{"formula": "Zn8Se5Te3", "sg": "P3m1", "xc": "Stillinger-Weber (force field)", "remark": "without LO-TO splitting", "highest zone-center phonon [cm⁻¹]": 324}
{"formula": "ordered GaP0.25As0.5Sb0.25", "sg": "#82", "xc": "SevenNet-0 (machine-learned potential)", "formation energy [eV per atom]": -0.3}
{"formula": "GaAlNP", "sg": "P3m1", "case": "+4.5% uniaxial strain along [0001]", "xc": "PBEsol", "volume [Å³ per atom]": 16}
{"formula": "ScIn4N5", "sg": "I4/m", "xc": "PET-MAD-S 1.6 (machine-learned potential)", "formation energy [eV per atom]": -0.4}
{"formula": "MgGa5", "sg": "R32", "xc": "optPBE-vdW", "volume [Å³ per atom]": 20}
{"formula": "AuV4SiC2", "sg": "#187", "xc": "r2SCAN", "formation energy [eV per atom]": -0.5}
{"formula": "BiInSr2O6", "sg": "#12", "xc": "MACE-MPA-0 (machine-learned potential)", "formation energy [eV per atom]": -2.1}
{"formula": "PbB2SnO6", "sg": "#148", "case": "+2% uniaxial strain along [0001]", "xc": "r2SCAN", "mean transverse strain [%]": -0.500}